Formula, Case, Method, Remark, Result
amorphous In-Zn oxide (In:Zn = 5:1), "Zn atom (bonded to 4 O; 3.58 Å from the defect) at interstitial H (charge -1; as H on metal; nearest metals In at 1.9 Å, In at 2.0 Å, Zn at 2.7 Å, In at 3.2 Å and In at 3.4 Å)", HSE06 on r2SCAN geometries, such values missed their lab check; a learned potential made the glass; usually not the lowest form at this charge, C_Q(⁶⁷Zn) 30.2 MHz
amorphous phase of In-Ga-Zn-O with 2:1:2 cation stoichiometry, "Zn atom (bonded to 4 O; 3.21 Å from the defect) at an O vacancy (charge 0; the missing O was bonded to 2 In and 1 Zn; nearest metals In at 1.9 Å, Zn at 2.3 Å, Zn at 2.6 Å, In at 2.7 Å and Zn at 3.2 Å)", r²SCAN, such values missed their lab check; a learned potential made the glass; it may ionize in a larger cell, C_Q(⁶⁷Zn) -24.7 MHz; asymmetry parameter η of the electric field gradient tensor 0.45
amorphous Ga-Zn-O with Ga:Zn = 1:2, "Zn atom (bonded to 4 O; 3.65 Å from the defect) at an O vacancy (charge +2; the missing O was bonded to 1 Ga and 2 Zn; nearest metals Ga at 1.9 Å, Zn at 2.6 Å, Zn at 3.0 Å, Ga at 3.0 Å and Zn at 3.6 Å)", r²SCAN, such values missed their lab check; a learned potential made the glass, C_Q(⁶⁷Zn) -17.6 MHz; asymmetry parameter η of the electric field gradient tensor 0.36
amorphous In-Zn-O with In:Zn = 2:1, "Zn atom (bonded to 4 O; 2.14 Å from the defect) at interstitial H (charge -1; as a hydroxyl; nearest metals Zn at 2.1 Å, Zn at 2.4 Å, In at 2.7 Å, In at 2.8 Å and In at 2.9 Å)", HSE06 on r2SCAN geometries, "such values missed their lab check; a learned potential made the glass; it may ionize in a larger cell; metals trap two of the electrons, and in HSE06 such forms are almost never as stable as charge +1", C_Q(⁶⁷Zn) 36.5 MHz
amorphous Ga-Zn-O with Ga:Zn = 5:1, "Zn atom (bonded to 4 O; 3.55 Å from the defect) at an O vacancy (charge 0; the missing O was bonded to 3 Ga; nearest metals Ga at 1.5 Å, Ga at 1.6 Å, Ga at 2.2 Å, Ga at 3.1 Å and Zn at 3.5 Å)", r²SCAN, such values missed their lab check; a learned potential made the glass, C_Q(⁶⁷Zn) -26.7 MHz; asymmetry parameter η of the electric field gradient tensor 0.54
amorphous In-Zn oxide (In:Zn = 1:5), "Zn atom (bonded to 4 O; 3.96 Å from the defect) at an O vacancy (charge +2; the missing O was bonded to 1 In and 3 Zn; nearest metals Zn at 2.0 Å, Zn at 2.2 Å, Zn at 2.5 Å, In at 2.6 Å and In at 3.3 Å)", LAK on r2SCAN geometries, such values missed their lab check; a learned potential made the glass, C_Q(⁶⁷Zn) -23.2 MHz
amorphous In-Ga-Zn oxide (In:Ga:Zn = 2:1:3), "Zn atom (with a share of the trapped electrons; neighbours O at 2.02, 2.08 and 2.10 Å; nearest metal Zn at 2.43 Å; 1.63 Å from the defect) at an O vacancy (charge 0; the missing O was bonded to 1 In, 1 Ga and 2 Zn; nearest metals Zn at 1.6 Å, Zn at 1.6 Å, In at 2.0 Å, Ga at 2.3 Å and Zn at 3.3 Å)", r²SCAN, such values missed their lab check; a learned potential made the glass, C_Q(⁶⁷Zn) 21.7 MHz; asymmetry parameter η of the electric field gradient tensor 0.06
amorphous InGaZnO4, "Zn atom (bonded to 5 O; to 4 O without the defect; 3.55 Å from the defect) at an O vacancy holding one H (charge -1; as H on metal; the missing O was bonded to 1 In and 2 Ga; nearest metals Ga at 1.7 Å, Ga at 1.8 Å, In at 2.4 Å, Zn at 2.8 Å and Zn at 3.2 Å)", HSE06 on r2SCAN geometries, "such values missed their lab check; a learned potential made the glass; metals trap two of the electrons, and in HSE06 such forms are almost never as stable as charge +1", C_Q(⁶⁷Zn) 34.2 MHz
amorphous phase of In-Ga-Zn-O with 2:1:1 cation stoichiometry, "Zn atom (bonded to 4 O; 3.31 Å from the defect) at an O vacancy (charge +2; the missing O was bonded to 1 In, 2 Ga and 1 Zn; nearest metals Ga at 2.1 Å, Ga at 2.3 Å, In at 2.7 Å, Ga at 3.0 Å and Zn at 3.0 Å)", r²SCAN, "such values missed their lab check; a learned potential made the glass; includes a lasting rearrangement of the glass; the sign means little, as η is near 1", C_Q(⁶⁷Zn) -15.8 MHz; asymmetry parameter η of the electric field gradient tensor 0.99
amorphous phase of In-Ga-Zn-O with 1:1:4 cation stoichiometry, "Zn atom (bonded to 4 O at 1.91 to 2.05 Å), defect-free, melt-quenched sample 5", LAK on r2SCAN geometries, such values missed their lab check; a learned potential made the glass, C_Q(⁶⁷Zn) -17.1 MHz
amorphous phase of In-Ga-Zn-O with 2:3:1 cation stoichiometry, "Zn atom (bonded to 4 O; 3.92 Å from the defect) at an O vacancy with one H 3.9 Å away (charge -1; as H on metal; the missing O was bonded to 1 In, 2 Ga and 1 Zn; the metals nearest to the vacant site are Zn at 1.5 Å, Ga at 1.8 Å, Ga at 2.1 Å, Zn at 2.6 Å and In at 3.6 Å)", HSE06 on r2SCAN geometries, "such values missed their lab check; a learned potential made the glass; metals trap two of the electrons, and in HSE06 such forms are almost never as stable as charge +1", C_Q(⁶⁷Zn) 18.3 MHz
amorphous In-Zn-O with In:Zn = 1:3, "Zn atom (bonded to 5 O; 2.45 Å from the defect) at two interstitial H from a split H2 (charge 0; as one H on metal and a hydroxyl; the metals nearest to either H are Zn at 1.6 Å, Zn at 1.7 Å, Zn at 2.5 Å, Zn at 2.5 Å and In at 2.7 Å)", LAK on r2SCAN geometries, such values missed their lab check; a learned potential made the glass; includes a lasting rearrangement of the glass, C_Q(⁶⁷Zn) 13.5 MHz
amorphous In-Zn-O with In:Zn = 1:2, "Zn atom (bonded to 4 O at 1.95 to 2.02 Å) (the higher in coupling of 2 such), defect-free, melt-quenched sample 7", r2SCAN with semicore states, such values missed their lab check; a learned potential made the glass, C_Q(⁶⁷Zn) 10.0 MHz
amorphous phase of In-Ga-Zn-O with 1:3:6 cation stoichiometry, "Zn atom (bonded to 4 O at 1.94 to 2.11 Å), defect-free, melt-quenched sample 8", r2SCAN with semicore states, such values missed their lab check; a learned potential made the glass, C_Q(⁶⁷Zn) -25.7 MHz
amorphous In-Ga-Zn oxide (In:Ga:Zn = 3:1:2), "Zn atom (bonded to 4 O; 2.72 Å from the defect) at an O vacancy (charge 0; the missing O was bonded to 2 In, 1 Ga and 1 Zn; nearest metals In at 1.7 Å, Ga at 1.8 Å, In at 2.7 Å, Zn at 2.7 Å and Ga at 3.6 Å)", r²SCAN, such values missed their lab check; a learned potential made the glass, C_Q(⁶⁷Zn) -22.9 MHz; asymmetry parameter η of the electric field gradient tensor 0.44
amorphous Ga-Zn-O with Ga:Zn = 2:1, "Zn atom (bonded to 4 O at 1.91 to 2.01 Å), defect-free, melt-quenched sample 6", LAK on r2SCAN geometries, such values missed their lab check; a learned potential made the glass, C_Q(⁶⁷Zn) -13.1 MHz
amorphous Ga-Zn-O with Ga:Zn = 1:5, "Zn atom (bonded to 4 O at 1.94 to 2.02 Å) (the higher in coupling of 2 such), defect-free, melt-quenched sample 6", LAK on r2SCAN geometries, such values missed their lab check; a learned potential made the glass, C_Q(⁶⁷Zn) 13.9 MHz
amorphous Ga-Zn-O with Ga:Zn = 1:1, "Zn atom (bonded to 4 O at 1.95 to 2.01 Å) (the lower in coupling of 2 such), defect-free, melt-quenched sample 4", r2SCAN with semicore states, "such values missed their lab check; a learned potential made the glass; the sign means little, as η is near 1", C_Q(⁶⁷Zn) -13.4 MHz
amorphous In-Zn oxide (In:Zn = 1:1), "Zn atom (bonded to 4 O; 3.90 Å from the defect) at an O vacancy (charge +2; the missing O was bonded to 4 In; nearest metals In at 2.3 Å, In at 2.5 Å, In at 2.7 Å, In at 2.8 Å and Zn at 3.1 Å)", HSE06 on r2SCAN geometries, "such values missed their lab check; a learned potential made the glass; includes a lasting rearrangement of the glass; the sign means little, as η is near 1", C_Q(⁶⁷Zn) 13.2 MHz
amorphous phase of In-Ga-Zn-O with 1:1:2 cation stoichiometry, "Zn atom (bonded to 4 O; 3.52 Å from the defect) at an O vacancy holding one H (charge -1; as H on metal; the missing O was bonded to 1 In, 1 Ga and 2 Zn; nearest metals In at 2.0 Å, Zn at 2.0 Å, Zn at 2.1 Å, Ga at 2.2 Å and Zn at 3.4 Å)", r²SCAN, "such values missed their lab check; a learned potential made the glass; metals trap two of the electrons, and in HSE06 such forms are almost never as stable as charge +1", C_Q(⁶⁷Zn) 16.0 MHz; asymmetry parameter η of the electric field gradient tensor 0.61
amorphous phase of In-Ga-Zn-O with 10:1:1 cation stoichiometry, "Zn atom (bonded to 4 O; to 5 O without the defect; 2.91 Å from the defect) at an O vacancy holding two H (charge 0; as two H on metals; the missing O was bonded to 2 In and 1 Ga; nearest metals In at 1.8 Å, In at 2.1 Å, Ga at 2.9 Å, In at 3.2 Å and In at 3.5 Å)", LAK on r2SCAN geometries, such values missed their lab check; a learned potential made the glass, C_Q(⁶⁷Zn) 37.8 MHz
amorphous phase of In-Ga-Zn-O with 1:4:1 cation stoichiometry, "Zn atom (bonded to 4 O; 3.89 Å from the defect) at an O vacancy with one H 3.1 Å away (charge -1; as H on metal; the missing O was bonded to 3 Ga; the metals nearest to the vacant site are Ga at 1.6 Å, Ga at 2.3 Å, Ga at 2.6 Å, Ga at 3.0 Å and Zn at 3.2 Å)", HSE06 on r2SCAN geometries, "such values missed their lab check; a learned potential made the glass; it may ionize in a larger cell; metals trap two of the electrons, and in HSE06 such forms are almost never as stable as charge +1; includes a lasting rearrangement of the glass", C_Q(⁶⁷Zn) 23.6 MHz
amorphous phase of In-Ga-Zn-O with 1:3:2 cation stoichiometry, "Zn atom (neighbours O at 1.93, 1.94, 1.97 and 2.03 Å; nearest metal Ga at 2.83 Å; 3.93 Å from the defect) at interstitial H (charge +1; as a hydroxyl; nearest metals Ga at 2.4 Å, In at 2.5 Å, In at 2.5 Å, Zn at 2.7 Å and Ga at 2.9 Å)", LAK on r2SCAN geometries, such values missed their lab check; a learned potential made the glass, C_Q(⁶⁷Zn) 16.5 MHz; asymmetry parameter η of the electric field gradient tensor 0.66